Formula; Space group; System; Functional; Remark; Result
monoclinic Mg2AgZn2Hg; C2/m, #12; +2.25% biaxial strain parallel to (001); r2SCAN meta-GGA; -; cell volume per atom 19 A^3/atom
Na2CaSiSe4; I-42m; -; GGA-PBEsol; -; C44 -2.18 GPa
trigonal Sn2PtS3Se3; P3m1, #156; -; HSE06+D3(BJ); -; average electron effective mass 0.38 m_e
hexagonal SnSTe; P-6m2, #187; -; r2SCAN+rVV10; without LO-TO splitting; maximum zone-center phonon frequency (no LO-TO splitting) 265 cm-1